Simulation summary

With harmonic transition-state theory on rev-vdW-DF2, we obtain for the reaction Rh(CH2CHCHCH2)(Cp)* → Rh(CH2CHCHCH2)* + (Cp)* on Rh(211) precovered with 1.7 (Cp) per nm² (1.78 nm² cell) (remark: this method missed its lab check on clean surfaces' barriers; the layer rearranges into a higher form than its reference, and a lower one may exist; the search may have missed a lower arrangement of the layer; may be too fast, as any rise to the separated fragments isn't counted) a log10 of the forward rate constant in s⁻¹ (200 °C) of 11.0, a log10 of the forward rate constant in s⁻¹ (300 °C) of 11.4, a log10 of the forward rate constant in s⁻¹ (400 °C) of 11.7 and a log10 of the reaction probability per collision from the gas (300 °C, if the layer doesn't block it) of 0.0.